Relaxed structures from a DFT study of the reaction Si-O + H2S → Si-SH + H-O of one molecule with one Si-O bond in fluorosilicate glass (SiOF) with 7% F (modelled as Si36F8O68)

They can include metastable forms, forms that only their symmetry keeps from distorting, and reference structures, such as a clean host or a free molecule. Many lattices were held, and may come from another functional. Learned potentials proposed many of the starting structures, and made any amorphous part.

A cell of the film with the gas or its products, at a minimum along the reaction's path (8 F, 2 H, 68 O, 1 S and 36 Si atoms), relaxed in r2SCAN+rVV10:
115
Lattice="12.0532 0.0236 -0.2607 0.0233 12.0602 -0.1696 -0.2632 -0.1715 11.6149" pbc="T T T"
Si 2.794 11.313 -0.136
H 0.656 0.728 -0.007
O 10.892 2.558 0.031
O 5.817 3.585 0.028
O 3.081 9.735 -0.043
O 3.388 7.161 0.073
H 5.865 10.3 0.095
O 9.041 0.738 0.473
O 11.193 8.431 0.529
O 6.137 11.125 0.532
O 7.125 7.247 0.714
O 3.667 2.437 1.076
Si 9.942 1.884 1.174
Si 4.779 3.609 1.251
O 3.143 11.982 1.294
O 4.031 5.01 1.372
Si 3.464 6.498 1.544
O 8.904 2.94 1.82
Si 3.054 1.38 2.141
O 8.412 5.477 2.118
Si 7.936 7.017 2.097
Si 10.774 8.394 2.085
Si 6.291 11.243 2.124
O 1.98 6.523 2.167
O 9.217 7.988 2.21
O 10.928 1.299 2.292
O 1.522 1.765 2.434
O 5.609 3.288 2.615
O 4.452 7.275 2.568
F 7.616 10.514 2.601
O 6.395 0.748 2.673
O 11.061 9.866 2.693
O 11.682 7.285 2.837
Si 8.972 4.176 2.856
O 5.046 10.587 2.925
O 10.518 4.391 3.256
Si 0.266 1.375 3.365
Si 5.549 1.892 3.447
O 6.948 7.253 3.351
O 3.98 1.43 3.49
Si 1.057 6.614 3.483
O 0.527 11.957 3.797
Si 5.423 7.293 3.867
Si 11.606 10.74 3.936
O 0.884 5.109 4.056
O 8.129 3.855 4.202
Si 11.752 4.136 4.255
O 2.85 9.841 4.278
Si 4.452 10.073 4.324
O 0.136 2.557 4.47
O 1.753 7.507 4.644
O 5.155 8.659 4.689
O 10.342 11.39 4.694
O 6.236 2.14 4.894
O 5.119 6.078 4.909
O 8.825 1.481 5.098
Si 7.737 2.668 5.211
Si 1.82 9.016 5.234
O 0.385 9.742 5.176
F 7.629 10.068 5.488
O 4.74 11.135 5.507
O 11.335 4.529 5.771
Si 9.787 0.446 5.877
F 11.109 7.118 5.987
F 10.987 1.248 6.516
Si 4.701 5.883 6.46
O 3.465 4.816 6.577
F 7.765 3.206 6.696
Si 11.621 5.807 6.714
O 2.289 9.002 6.786
Si 7.845 10.681 6.933
O 9.028 11.767 6.898
O 4.168 7.243 7.121
Si 4.948 11.149 7.106
O 1.151 6.002 7.242
O 5.954 5.395 7.34
O 6.509 11.46 7.389
Si 2.294 4.948 7.682
Si 3.503 8.548 7.758
O 4.618 9.717 7.781
O 3.998 0.211 7.941
O 8.215 9.468 7.923
O 1.537 3.562 7.982
O 10.843 5.613 8.09
O 8.24 5.683 8.543
Si 6.692 5.268 8.765
F 2.983 5.425 9.032
O 1.987 1.326 9.193
O 11.656 2.419 9.16
Si 9.692 5.48 9.201
Si 3.512 0.831 9.344
Si 1.168 2.689 9.286
O 6.529 3.749 9.285
O 3.038 8.259 9.28
Si 8.488 9.591 9.517
O 9.284 1.391 9.641
O 4.451 2.103 9.667
O 10.025 9.221 9.843
O 9.709 4.024 9.868
O 6.109 6.313 9.877
O 8.121 11.105 9.921
Si 10.329 2.555 10.055
F 0.173 7.873 10.214
Si 5.856 2.649 10.253
O 9.989 6.601 10.331
O 7.585 8.52 10.29
O 3.514 11.768 10.338
O 6.813 1.366 10.46
Si 8.211 0.572 10.562
F 1.597 3.502 10.584
Si 10.775 7.995 10.58
Si 3.488 8.302 10.834
Si 6.434 7.56 10.854
O 5.108 8.498 10.943
S 0.458 11.317 11.088

A cell of the film after the reaction (8 F, 2 H, 68 O, 1 S and 36 Si atoms), relaxed in r2SCAN+rVV10:
115
Lattice="12.0532 0.0236 -0.2607 0.0233 12.0602 -0.1696 -0.2632 -0.1715 11.6149" pbc="T T T"
Si 2.805 11.317 -0.177
O 5.812 3.579 0.01
O 3.107 9.741 -0.026
O 10.852 2.63 0.054
O 3.389 7.161 0.065
H 5.856 10.287 0.076
H 0.356 10.878 0.314
O 9.044 0.755 0.468
O 11.207 8.462 0.511
O 6.135 11.11 0.512
O 7.131 7.235 0.703
O 3.671 2.417 1.052
Si 9.933 1.904 1.183
Si 4.775 3.596 1.234
O 3.098 11.967 1.276
O 4.024 4.997 1.357
Si 3.466 6.488 1.532
O 8.886 2.927 1.868
Si 3.039 1.371 2.117
O 8.406 5.476 2.131
Si 7.938 7.016 2.089
Si 10.779 8.397 2.068
Si 6.284 11.231 2.104
O 1.985 6.518 2.162
O 9.224 7.987 2.186
O 10.93 1.299 2.281
O 1.525 1.789 2.443
O 6.393 0.736 2.648
O 5.603 3.275 2.6
O 4.459 7.263 2.554
F 7.607 10.499 2.589
O 11.074 9.872 2.671
O 11.686 7.286 2.814
Si 8.955 4.177 2.885
O 5.036 10.576 2.901
O 10.497 4.4 3.292
O 6.952 7.269 3.341
Si 0.265 1.386 3.357
Si 5.542 1.875 3.424
O 3.976 1.408 3.462
Si 1.057 6.612 3.473
O 0.527 11.961 3.778
Si 5.425 7.293 3.855
Si 11.606 10.747 3.924
O 0.875 5.109 4.047
O 8.102 3.868 4.229
Si 11.747 4.139 4.268
O 2.843 9.842 4.269
Si 4.446 10.071 4.305
O 0.122 2.557 4.473
O 1.745 7.508 4.635
O 5.146 8.657 4.675
O 10.337 11.397 4.672
O 6.226 2.116 4.873
O 5.121 6.08 4.898
O 8.824 1.49 5.098
Si 7.715 2.658 5.214
Si 1.814 9.017 5.227
O 0.38 9.748 5.166
F 7.637 10.048 5.482
O 4.746 11.136 5.482
O 11.36 4.533 5.791
Si 9.786 0.446 5.866
F 11.152 7.126 5.973
Si 4.701 5.886 6.448
F 10.993 1.235 6.511
O 3.474 4.811 6.571
F 7.716 3.172 6.708
Si 11.647 5.82 6.722
O 2.281 9.002 6.78
Si 7.846 10.673 6.922
O 9.029 11.759 6.884
O 4.16 7.243 7.112
Si 4.949 11.148 7.082
O 5.958 5.406 7.325
O 1.175 6.001 7.263
O 6.509 11.455 7.368
Si 2.318 4.942 7.694
Si 3.498 8.55 7.75
O 4.614 9.72 7.761
O 3.996 0.214 7.91
O 8.214 9.468 7.923
O 1.567 3.555 8.005
O 10.853 5.655 8.093
O 8.246 5.694 8.513
Si 6.7 5.28 8.747
F 3.025 5.422 9.033
O 1.989 1.307 9.2
O 11.678 2.448 9.19
Si 9.691 5.495 9.188
Si 3.526 0.831 9.319
Si 1.192 2.688 9.313
O 6.534 3.764 9.276
O 3.042 8.273 9.278
Si 8.499 9.602 9.514
O 9.311 1.403 9.641
O 4.465 2.103 9.633
O 9.707 4.035 9.838
O 10.039 9.226 9.831
O 6.127 6.33 9.857
O 8.144 11.119 9.91
Si 10.34 2.577 10.069
Si 5.864 2.655 10.233
F 0.169 7.824 10.199
O 9.964 6.609 10.336
O 7.597 8.541 10.305
O 3.538 11.76 10.309
O 6.827 1.376 10.436
Si 8.229 0.588 10.552
F 1.657 3.494 10.601
Si 10.777 7.99 10.565
Si 6.446 7.566 10.847
Si 3.493 8.306 10.832
O 5.114 8.495 10.935
S 0.516 11.448 10.884

A cell of the film with the gas or its products, at a minimum along the reaction's path (8 F, 2 H, 68 O, 1 S and 36 Si atoms), relaxed in r2SCAN+rVV10:
115
Lattice="12.0532 0.0236 -0.2607 0.0233 12.0602 -0.1696 -0.2632 -0.1715 11.6149" pbc="T T T"
O 5.639 3.679 -0.147
O 3.291 7.217 0.039
Si 4.084 11.204 -0.026
O 10.932 2.544 0.128
O 8.989 0.81 0.5
O 11.066 8.525 0.476
O 7.144 7.151 0.597
O 5.589 10.987 0.553
O 3.529 2.478 0.948
O 3.164 11.988 1.047
Si 4.661 3.635 1.125
Si 9.919 1.91 1.237
O 3.939 5.038 1.337
Si 3.347 6.521 1.485
O 8.912 3.004 1.86
Si 2.964 1.343 1.962
O 1.832 6.535 2.022
Si 7.873 7.021 2.03
Si 10.668 8.425 2.036
Si 6.11 11.194 2.058
O 8.426 5.52 2.193
O 9.106 8.054 2.171
F 7.481 10.434 2.226
O 1.421 1.574 2.318
O 10.837 1.262 2.378
O 5.541 3.236 2.44
O 6.312 0.694 2.57
O 4.278 7.285 2.569
O 11.55 7.261 2.735
O 10.977 9.865 2.712
Si 8.917 4.2 2.946
O 4.972 10.568 2.998
O 6.798 7.303 3.198
O 3.881 1.408 3.321
Si 5.447 1.862 3.302
Si 0.225 1.316 3.365
Si 0.933 6.589 3.351
O 10.413 4.346 3.506
Si 5.313 7.274 3.816
O 0.821 5.071 3.884
O 0.432 11.924 3.876
Si 11.511 10.703 3.988
O 7.948 3.842 4.192
Si 11.79 4.106 4.289
O 2.741 9.794 4.251
O 0.206 2.54 4.427
Si 4.338 10.021 4.359
O 1.641 7.454 4.518
O 5.046 8.606 4.698
O 6.088 2.088 4.769
O 5.097 6.019 4.829
O 10.238 11.307 4.781
O 8.691 1.42 4.928
H 8.709 8.197 4.913
Si 7.587 2.59 5.125
Si 1.72 8.926 5.179
O 0.293 9.674 5.194
F 7.428 10.234 5.512
O 4.601 11.093 5.527
S 8.434 7.091 5.619
Si 9.633 0.458 5.825
O 11.634 4.513 5.848
F 11.574 7.127 6.151
F 10.815 1.322 6.423
Si 4.82 5.808 6.412
O 3.684 4.642 6.626
F 7.614 2.996 6.651
H 9.168 7.513 6.655
O 2.24 8.807 6.701
O 8.813 11.924 6.89
Si 7.655 10.809 6.976
Si -0.092 5.724 7.088
O 4.254 7.149 7.098
Si 4.748 11.132 7.126
O 6.15 5.369 7.2
O 1.481 5.847 7.425
O 6.29 11.507 7.471
Si 3.455 8.409 7.689
Si 2.586 4.734 7.807
O 4.454 9.684 7.779
O 3.73 0.201 7.865
O 8.116 9.602 7.94
O 1.777 3.372 8.123
O 11.136 5.562 8.18
O 8.512 5.471 8.302
Si 6.937 5.225 8.595
F 3.366 5.163 9.126
O 11.721 2.388 9.249
O 6.683 3.761 9.222
Si 9.872 5.485 9.165
O 2.937 8.07 9.18
Si 3.592 0.887 9.318
O 4.531 2.204 9.358
Si 1.243 2.658 9.477
Si 8.465 9.731 9.523
O 2.056 1.284 9.628
O 9.261 1.557 9.701
O 6.498 6.335 9.676
O 10.028 9.389 9.778
O 8.097 11.247 9.91
O 9.919 4.138 10.03
Si 5.853 2.734 10.133
Si 10.405 2.61 10.159
O 9.939 6.757 10.164
F 0.152 8.001 10.213
O 4.061 11.871 10.244
O 7.633 8.664 10.374
O 6.762 1.45 10.507
Si 10.73 8.127 10.512
Si 8.187 0.703 10.583
F 1.544 3.646 10.685
Si 6.543 7.54 10.738
Si 3.508 8.227 10.683
O 5.115 8.254 10.679
O 3.05 9.655 11.289

A cell of the film after the reaction (8 F, 2 H, 68 O, 1 S and 36 Si atoms), relaxed in r2SCAN+rVV10:
115
Lattice="12.0532 0.0236 -0.2607 0.0233 12.0602 -0.1696 -0.2632 -0.1715 11.6149" pbc="T T T"
O 3.311 9.979 -0.167
O 5.849 3.419 0.002
Si 3.999 11.422 -0.042
O 10.861 2.464 0.071
O 3.323 7.388 0.119
O 10.917 8.572 0.345
O 8.922 0.723 0.438
O 5.537 11.357 0.492
O 7.063 7.272 0.729
O 3.491 2.755 1.08
O 3.073 0.191 1.173
Si 9.837 1.838 1.18
Si 4.805 3.708 1.187
O 4.353 5.235 1.154
Si 3.535 6.578 1.496
O 8.804 2.928 1.771
Si 10.724 8.377 1.933
Si 2.922 1.555 2.012
Si 6.057 11.321 2.014
O 8.291 5.458 2.131
O 2.082 6.295 2.11
Si 7.877 7.018 2.106
F 7.408 10.508 2.075
O 9.192 7.944 2.197
O 10.781 1.236 2.327
O 1.37 1.754 2.352
O 11.748 7.228 2.425
O 5.559 3.324 2.579
O 4.399 7.361 2.624
O 11.047 9.802 2.641
O 6.294 0.754 2.734
Si 8.879 4.147 2.835
O 4.911 10.58 2.868
O 10.427 4.337 3.213
Si 0.158 1.351 3.339
Si 1.024 6.529 3.302
O 3.846 1.517 3.373
Si 5.422 1.943 3.425
O 6.91 7.308 3.367
O 0.446 11.93 3.765
O 0.778 5.066 3.934
Si 5.393 7.355 3.905
Si 11.543 10.695 3.894
O 8.052 3.783 4.18
Si 11.666 4.12 4.229
O 2.766 9.809 4.253
Si 4.353 10.093 4.292
O 0.051 2.53 4.444
O 1.627 7.485 4.463
O 10.257 11.325 4.648
O 5.12 8.732 4.714
O 6.075 2.188 4.89
O 8.622 1.35 5.033
O 5.102 6.153 4.965
Si 7.617 2.61 5.179
S 10.066 6.967 5.229
Si 1.729 8.938 5.158
O 0.312 9.711 5.16
F 7.492 10.094 5.417
O 4.631 11.243 5.388
O 11.286 4.533 5.734
Si 9.648 0.374 5.81
H 9.966 8.146 5.863
F 10.803 1.255 6.442
Si 4.7 5.949 6.524
O 3.415 4.947 6.625
Si 11.395 6.023 6.604
F 7.729 3.121 6.673
O 2.213 8.818 6.696
Si 7.682 10.678 6.881
O 8.931 11.693 6.862
O 0.992 6.01 6.971
Si 4.8 11.288 6.99
O 4.31 7.34 7.227
O 6.375 11.52 7.303
O 5.951 5.357 7.359
H 10.774 4.079 7.638
Si 2.12 5.062 7.591
O 3.88 0.43 7.735
F 11.21 7.276 7.686
Si 3.438 8.592 7.728
O 4.385 9.899 7.688
O 7.986 9.442 7.865
O 1.473 3.625 7.976
O 10.778 5.002 7.965
O 8.296 5.683 8.519
Si 6.742 5.25 8.755
F 2.654 5.655 8.969
Si 3.541 1.01 9.199
O 11.615 2.48 9.167
Si 9.697 5.371 9.221
O 1.985 1.431 9.3
Si 1.138 2.788 9.313
O 6.683 3.732 9.293
O 2.962 8.358 9.252
Si 8.455 9.531 9.419
O 4.476 2.301 9.455
O 10.027 9.178 9.549
O 9.284 1.347 9.628
O 6.184 6.244 9.901
O 8.119 11.041 9.885
O 9.632 3.974 9.994
Si 10.305 2.504 10.113
O 10.259 6.549 10.131
Si 5.894 2.634 10.164
O 3.806 -0.128 10.293
O 6.759 1.272 10.3
F 0.296 8.088 10.317
O 7.688 8.423 10.287
Si 10.815 8.058 10.408
Si 8.174 0.519 10.498
F 1.503 3.659 10.586
Si 6.456 7.542 10.833
Si 3.519 8.419 10.77
O 5.14 8.454 10.755

A cell of the film after the gas was taken out (8 F, 68 O and 36 Si atoms), relaxed in r2SCAN+rVV10:
112
Lattice="12.0532 0.0236 -0.2607 0.0233 12.0602 -0.1696 -0.2632 -0.1715 11.6149" pbc="T T T"
O 5.699 3.686 -0.149
Si 4.107 11.255 -0.048
O 10.896 2.562 0.122
O 3.253 7.28 0.082
O 8.965 0.81 0.467
O 11.103 8.459 0.475
O 5.608 11.04 0.542
O 7.098 7.156 0.685
O 3.545 2.533 0.936
O 3.18 12.042 1.015
Si 4.705 3.662 1.112
Si 9.895 1.896 1.221
O 4.017 5.086 1.299
Si 3.385 6.544 1.505
Si 2.966 1.391 1.935
O 8.882 2.963 1.882
Si 10.698 8.382 2.033
O 1.894 6.488 2.099
Si 7.878 7.01 2.093
Si 6.1 11.204 2.063
O 8.4 5.491 2.227
O 9.138 8.011 2.181
F 7.462 10.431 2.241
O 10.834 1.234 2.339
O 1.415 1.608 2.272
O 5.565 3.247 2.435
O 6.304 0.694 2.614
O 4.341 7.309 2.568
O 11.582 7.227 2.747
O 11.01 9.835 2.671
Si 8.911 4.167 2.957
O 4.939 10.559 2.966
Si 0.226 1.296 3.316
O 3.867 1.448 3.305
Si 5.437 1.883 3.309
O 6.857 7.298 3.308
Si 0.958 6.562 3.4
O 10.424 4.331 3.469
Si 5.34 7.292 3.844
O 0.467 11.897 3.8
Si 11.524 10.697 3.935
O 0.827 5.051 3.953
O 7.989 3.819 4.244
Si 11.777 4.061 4.288
O 2.731 9.784 4.256
Si 4.326 10.027 4.345
O 0.191 2.499 4.403
O 1.634 7.448 4.571
O 5.051 8.627 4.711
O 10.247 11.339 4.681
O 6.054 2.126 4.783
O 5.083 6.044 4.856
O 8.617 1.365 5.003
Si 7.56 2.578 5.167
Si 1.704 8.936 5.196
O 0.278 9.684 5.181
O 4.598 11.114 5.497
F 7.465 9.984 5.553
Si 9.617 0.394 5.822
O 11.567 4.418 5.853
F 11.365 7.006 6.072
F 10.771 1.276 6.447
Si 4.805 5.855 6.44
F 7.563 3.005 6.687
O 3.703 4.667 6.678
O 2.196 8.855 6.729
Si 11.895 5.693 6.784
O 8.871 11.731 6.865
Si 7.68 10.654 6.975
O 4.199 7.191 7.097
Si 4.777 11.148 7.094
O 6.166 5.5 7.218
O 1.428 5.861 7.291
O 6.34 11.446 7.401
Si 3.421 8.456 7.705
O 3.81 0.258 7.836
Si 2.537 4.794 7.789
O 4.428 9.723 7.773
O 8.064 9.482 8.012
O 1.746 3.428 8.121
O 11.175 5.513 8.196
O 8.538 5.5 8.254
Si 6.971 5.282 8.595
F 3.237 5.287 9.129
Si 9.88 5.481 9.143
O 6.684 3.809 9.188
O 2.924 8.112 9.2
Si 3.621 0.931 9.288
O 11.73 2.401 9.264
O 4.529 2.268 9.353
Si 1.249 2.68 9.47
O 2.074 1.307 9.57
Si 8.453 9.706 9.575
O 9.283 1.535 9.669
O 6.589 6.355 9.735
O 10.023 9.39 9.82
O 8.088 11.242 9.875
O 9.879 4.129 10.006
Si 10.396 2.613 10.146
Si 5.876 2.77 10.103
O 9.954 6.75 10.142
F 0.157 8.011 10.183
O 4.062 -0.145 10.388
O 6.775 1.467 10.432
Si 8.187 0.699 10.54
Si 10.744 8.115 10.507
O 7.642 8.693 10.513
F 1.567 3.642 10.694
O 5.113 8.227 10.689
Si 3.505 8.256 10.701
Si 6.554 7.545 10.812
O 3.079 9.702 11.281

A cell of the film with the gas or its products, at a minimum along the reaction's path (8 F, 2 H, 68 O, 1 S and 36 Si atoms), relaxed in r2SCAN+rVV10:
115
Lattice="11.5914 -0.0916 -0.1831 -0.0939 12.4355 0.1593 -0.1826 0.161 11.8605" pbc="T T T"
O 5.28 3.359 0.084
Si 0.78 7.673 0.263
O 2.04 8.703 0.293
O 9.967 3.165 0.373
O 1.313 6.154 0.399
F 5.678 6.818 0.497
O 9.983 0.547 0.627
Si 8.838 4.284 0.598
O 8.912 10.559 0.595
Si 2.656 5.325 0.674
Si 7.325 10.374 0.689
Si 10.27 11.421 0.662
O 2.28 3.8 1.048
O 7.089 8.853 1.159
O 11.383 7.948 1.299
Si 5.549 0.109 1.423
O 7.595 3.608 1.359
Si 6.082 3.122 1.455
O 9.468 5.366 1.613
Si 6.315 7.579 1.729
O 6.598 11.399 1.732
O 6.12 1.561 1.822
F 3.391 5.979 1.919
O 11.099 11.062 1.994
F 0.765 2.046 2.203
Si 1.937 3.083 2.45
O 7.289 6.552 2.486
F 5.398 3.954 2.609
O 4.184 12.295 2.561
O 5.173 8.008 2.78
Si 8.761 6.061 2.9
Si 11.195 7.769 2.902
O 3.237 2.276 2.959
O 9.685 7.323 3.259
O 1.431 4.19 3.487
Si 10.752 10.67 3.519
Si 3.653 0.832 3.55
O 0.678 6.76 3.588
O 11.322 9.166 3.693
O 9.158 10.886 3.788
O 2.306 0.199 4.13
O 8.677 5.086 4.181
Si 0.949 5.404 4.426
Si 5.184 7.871 4.384
O 4.757 0.953 4.736
O 6.807 11.876 4.666
F 5.301 6.357 4.828
O -0.11 11.674 4.816
O 11.185 4.857 4.981
O 3.821 8.459 4.987
O 6.461 8.684 4.962
Si 8.335 11.485 5.057
Si 9.647 4.568 5.375
O 2.006 10.281 5.427
Si 1.397 11.769 5.362
O 9.179 0.345 5.479
O 9.385 2.988 5.538
O 2.133 5.698 5.488
Si 5.501 12.178 5.575
O 4.551 10.879 5.701
Si 3.438 9.73 5.901
O 8.231 10.286 6.156
Si 7.324 8.964 6.295
Si 9.628 1.62 6.355
O 8.224 7.679 6.569
O 11.192 1.553 6.741
O 9.318 5.333 6.764
O 1.496 12.436 6.83
O 6.092 0.113 6.905
Si 2.403 5.432 7.049
O 3.173 4.04 7.288
O 3.303 9.275 7.439
F 6.329 9.172 7.515
Si 8.859 6.63 7.601
Si 0.793 0.931 7.736
O 8.742 1.607 7.691
F 0.969 5.333 7.714
O 3.136 6.671 7.778
O 4.342 1.734 7.851
Si 5.455 0.655 8.283
Si 3.224 2.79 8.324
O 10.11 7.345 8.323
Si 2.623 8.113 8.325
O 1 8.165 8.256
O 1.799 2.031 8.359
O 7.775 6.232 8.73
Si 8.02 2.081 9.03
O 7.708 3.654 8.965
Si 11.246 8.276 8.956
O 10.848 9.853 8.966
O 0.082 12.457 9.077
O 6.614 1.307 9.191
H 10.834 5.364 9.152
O 4.721 11.901 9.347
S 10.884 4.048 9.384
Si 7.312 5.032 9.699
O 3.639 3.353 9.778
O 5.706 5.074 9.912
O 3.037 8.366 9.863
Si 0.065 11.112 9.956
H 0.462 4.221 10.215
O 1.588 10.59 10.169
O 8.922 1.708 10.302
Si 4.49 4.363 10.706
O -0.143 7.933 10.691
Si 2.603 9.547 10.89
Si 4.981 11.441 10.872
F -0.104 1.93 11.118
O 8.103 5.144 11.111
O 6.466 10.814 11.092
O 10.968 11.286 11.205
O 3.44 5.472 11.251
O 3.92 10.323 11.354
Si 9.996 1.935 11.474
O 4.898 0.268 11.727

A cell of the film with the gas or its products, at a minimum along the reaction's path (8 F, 2 H, 68 O, 1 S and 36 Si atoms), relaxed in r2SCAN+rVV10:
115
Lattice="11.5914 -0.0916 -0.1831 -0.0939 12.4355 0.1593 -0.1826 0.161 11.8605" pbc="T T T"
O 9.873 3.24 0.033
O 5.238 3.373 0.037
Si 0.79 7.732 0.319
O 2.047 8.761 0.327
F 5.642 6.944 0.447
O 9.966 0.633 0.508
Si 8.802 4.338 0.515
O 1.343 6.243 0.597
O 8.919 10.638 0.627
Si 2.682 5.375 0.747
Si 7.338 10.411 0.716
Si 10.273 11.501 0.667
O 2.3 3.836 1.078
O 7.591 3.561 1.228
O 7.15 8.886 1.184
O 11.344 8.059 1.295
Si 5.515 0.114 1.427
Si 6.066 3.125 1.388
O 9.496 5.265 1.64
Si 6.336 7.612 1.699
O 6.083 1.575 1.79
O 6.573 11.415 1.753
F 3.473 5.963 1.992
O 11.064 11.221 2.04
F 0.714 2.134 2.214
O 7.302 6.519 2.37
Si 1.918 3.131 2.475
F 5.43 3.973 2.558
O 4.154 12.317 2.57
O 5.224 8.043 2.778
Si 8.756 6.044 2.865
Si 11.163 7.84 2.89
O 3.177 2.284 3.019
O 9.675 7.313 3.215
O 1.422 4.274 3.479
Si 10.694 10.75 3.537
Si 3.605 0.825 3.571
O 0.707 6.884 3.56
O 11.237 9.236 3.684
O 9.099 10.953 3.794
O 2.27 0.137 4.116
O 8.603 5.131 4.185
Si 0.938 5.512 4.384
Si 5.157 7.915 4.378
O 11.426 11.613 4.687
O 6.746 11.869 4.715
O 4.692 0.936 4.771
F 5.222 6.4 4.827
O 11.132 5.011 4.877
O 3.778 8.548 4.9
O 6.428 8.69 5.016
Si 8.284 11.504 5.089
Si 9.638 4.612 5.323
O 9.5 3.007 5.375
Si 1.347 11.794 5.404
O 9.132 0.366 5.515
O 2.102 5.771 5.48
O 1.942 10.308 5.578
Si 5.445 12.18 5.63
O 4.497 10.886 5.825
Si 3.391 9.715 5.944
O 8.223 10.286 6.168
Si 9.551 1.699 6.314
Si 7.348 8.939 6.317
O 8.282 7.66 6.524
O 1.515 0.136 6.657
O 9.32 5.287 6.764
O 6.067 0.166 6.934
O 11.044 1.605 6.923
Si 2.269 5.345 7.021
O 3.069 3.961 7.211
O 3.303 9.095 7.427
O 8.476 1.901 7.486
F 0.769 5.093 7.496
Si 8.863 6.601 7.592
F 6.404 9.114 7.581
Si 0.711 0.964 7.792
O 4.274 1.722 7.927
O 2.948 6.515 7.895
Si 5.436 0.682 8.322
Si 3.155 2.799 8.343
O 0.933 8.151 8.263
O 1.717 2.055 8.442
O 10.058 7.328 8.381
Si 2.545 8.018 8.358
O 7.707 6.235 8.659
Si 7.988 2.147 8.981
Si 11.206 8.24 9.008
O 10.816 9.823 9.04
O 0.059 12.417 9.096
O 6.602 1.351 9.218
O 7.72 3.698 9.23
O 4.741 11.893 9.358
H 0.351 3.695 9.488
O 3.585 3.464 9.743
Si 7.267 5.145 9.752
O 5.658 5.168 9.921
O 2.977 8.316 9.882
O 9.12 1.62 9.999
S 0.142 4.901 10.027
Si 0.062 11.085 9.989
O 1.599 10.585 10.162
Si 4.442 4.438 10.699
O -0.118 7.924 10.74
Si 2.604 9.535 10.886
Si 4.989 11.424 10.879
F -0.046 2.006 11.059
O 6.486 10.836 11.114
O 8.036 5.402 11.164
Si 10.016 1.955 11.29
H 0.148 4.414 11.271
O 3.436 5.547 11.307
O 3.952 10.274 11.319
O 11.009 11.294 11.255
O 4.857 0.241 11.734

A cell of the film with the gas or its products, at a minimum along the reaction's path (8 F, 2 H, 68 O, 1 S and 36 Si atoms), relaxed in r2SCAN+rVV10:
115
Lattice="11.5914 -0.0916 -0.1831 -0.0939 12.4355 0.1593 -0.1826 0.161 11.8605" pbc="T T T"
O 5.225 0.162 -0.05
Si 8.832 4.522 0.019
O 5.14 3.263 0.195
O 10.211 0.913 0.532
O 1.32 6.179 0.481
F 5.748 7.191 0.452
Si 0.874 7.731 0.467
O 2.17 8.711 0.478
O 9.005 10.912 0.627
Si 10.38 11.74 0.72
O 7.656 3.71 0.764
Si 2.643 5.333 0.798
Si 7.474 10.488 0.821
O 9.438 5.636 1.017
Si 6.266 3.166 1.332
O 2.273 3.895 1.425
O 7.388 8.97 1.377
Si 5.707 0.227 1.5
O 6.426 1.641 1.808
Si 6.463 7.709 1.765
O -0.006 7.999 1.777
F 3.493 6.12 1.886
O 6.681 11.46 1.862
O 11.101 11.264 2.084
O 7.35 6.505 2.368
O 4.409 0.086 2.453
Si 8.841 5.907 2.5
F 5.822 4.032 2.574
F 0.763 2.291 2.754
Si 2.023 3.247 2.876
O 5.346 8.088 2.869
Si 11.199 7.7 3.143
O 3.304 2.372 3.322
O 8.875 4.49 3.293
O 9.746 6.997 3.259
Si 10.687 10.714 3.543
Si 3.704 0.85 3.695
O 11.08 9.168 3.778
O 9.099 10.932 3.784
O 1.683 4.398 3.937
O 2.351 0.093 4.107
O 0.662 6.845 4.116
Si 5.13 7.618 4.398
F 5.015 6.049 4.506
Si 9.439 4.085 4.755
Si 0.807 5.4 4.848
O -0.123 11.658 4.849
O 6.784 11.665 4.79
O 4.751 0.788 4.934
O 10.939 4.671 4.921
O 9.477 2.487 5.006
O 3.775 8.225 5.018
O 6.43 8.091 5.231
Si 8.296 11.231 5.158
O 1.97 10.146 5.314
Si 1.41 11.662 5.324
O 4.519 10.628 5.648
Si 5.455 11.935 5.667
O 8.415 4.79 5.8
Si 3.355 9.534 5.866
O 8.263 9.86 6.037
O 9.052 12.396 5.973
Si 9.632 1.437 6.239
O 1.584 5.577 6.243
Si 7.466 8.505 6.375
O 8.548 7.308 6.598
O 11.169 1.428 6.756
O 1.503 12.278 6.813
Si 8.516 5.736 7.101
O 5.923 12.185 7.177
O 8.646 1.936 7.415
O 3.486 4.091 7.445
O 3.145 9.19 7.425
Si 2.419 5.306 7.582
Si 0.898 0.913 7.655
F 6.66 8.736 7.717
H 9.569 7.932 7.894
O 4.631 1.704 8.01
O 1.986 2.054 7.972
S 10.253 4.977 8.013
O 7.21 5.643 8.062
O 3.112 6.673 8.069
Si 3.41 2.715 8.326
Si 5.58 0.449 8.391
O 0.923 8.116 8.527
Si 2.555 8.133 8.492
F 1.436 4.872 8.759
O 9.839 7.907 8.825
Si 8.127 1.925 8.931
O 0.504 0.223 9.051
O 6.951 0.841 9.147
H 10.18 5.717 9.129
O 11.142 10.131 9.126
O 7.429 3.317 9.296
Si 11.251 8.522 9.252
Si 7.021 4.86 9.463
O 4.735 11.824 9.522
O 9.357 1.59 9.917
O 3.539 3.113 9.889
O 5.483 4.941 9.923
O 3.075 8.535 9.963
Si 0.332 11.36 10.142
O 1.807 10.802 10.494
O 8.028 5.451 10.596
Si 4.335 4.194 10.781
F 0.165 2.269 10.965
O -0.144 8.185 10.985
Si 5.082 11.425 11.047
Si 2.728 9.623 11.111
Si 10.226 2.121 11.17
O 6.568 10.801 11.233
O 3.312 5.32 11.314
O 11.152 11.574 11.332
O 9.813 3.632 11.523
O 4.08 10.302 11.633
